Compound; Space group; Case; Method; Remark; EA [eV]; measured
rosiaite-type calcium metaantimonate(11-20) surface; -; 5.3 Å thick layer; PBE; -; 5.3; -
Hg2ZnTeS2(100) surface; Imm2; 8.6 Å thick layer; PBE; -; 4.4; -
Ga4Se3S; -; 2D sheet; HSE06@PBE; -; 3.4; -
In4AlP3Sb2(010) surface; Cm; 8.5 Å thick layer; HSE06; -; 3.7; -
3C-silicon carbide(110) surface; F-43m; hydrogen-terminated film, 20.1 Å thick; HSE06@PBE; -; 3.2; -
WMo2S6; Cm; 2D sheet, layer count 2; PBE+D3(BJ); doubtful; 4.0; -
beta-lead fluoride(111) surface; -; 10.4 Å thick layer; LDA; -; 3.0; -
InAlO3(11-20) surface; R3c; 5.2 Å thick layer; PBEsol; -; 4.8; -
ZrSSe; -; sheet; PBEsol; doubtful; 5.2; -
arsenic triiodide; -; As-site Cd in a sheet, site fraction 1/8; HSE06; -; 6.5; -
Ge2N2O(110) surface; Cmc2_1; 4.9 Å thick layer; vdW-DF-cx; -; 4.6; -
alpha-quartz silica(0001) surface; P3_121; 7.3 Å thick layer; LDA; -; 4.8; SiO2 (phase not stated): electron affinity 0.9 eV
Zn2SSe; R3m; (11-20) surface, 5.8 Å film; PBE+D3(BJ); -; 3.6; -
Ti3SeS2(010) surface; Cm; 6.5 Å thick layer; r²SCAN; -; 3.7; -
InB2N3; R-3c; 2D sheet, layer count 2; PBE+D2; -; 2.9; -
zirconia(100) surface; P4_2/nmc; 3.6 Å thick layer; HSE06; -; 2.0; ZrO2 (phase not stated): electron affinity 2.5 eV